{"formula": "PbMgNa2", "sg": "P6_3/mmc", "xc": "GGA-PBE", "net moment [μB per atom]": 0.0}
{"formula": "AgO", "sg": "I41/a", "xc": "r²SCAN", "net moment [μB per atom]": 0.0}
{"formula": "UTlOBr4", "sg": "C2/m", "xc": "r2SCAN+rVV10", "net moment [μB per atom]": 0.0}
{"formula": "SbTeBr", "sg": "P3m1", "xc": "vdW-DF3-opt2", "net moment [μB per atom]": 0.0}
{"formula": "CoNi5Ir", "sg": "P1", "xc": "r²SCAN", "net moment [μB per atom]": 0.9}
{"formula": "Na3ScBr6", "sg": "P21/c", "xc": "GGA-PBE", "net moment [μB per atom]": 0.0}
{"formula": "B2 CuPd", "sg": "Pm-3m", "xc": "r²SCAN", "net moment [μB per atom]": 0.0}
{"formula": "HgAsP", "sg": "R3", "xc": "r2SCAN+rVV10", "net moment [μB per atom]": 0.0}